PBE+D3 run on Ge3C (space group P3m1), neutral C vacancy, 36-atom cell, Ge-rich (remark: doubtful: it includes the strain energy of another functional's geometry) finished: formation energy E_f = -0.72 eV
r2SCAN+rVV10 run on Cd2SSe (space group P4/mmm), neutral S-on-Se antisite, 32-atom cell, from the pure elements (remark: doubtful: it includes the strain energy of another functional's geometry) finished: formation energy E_f = -0.36 eV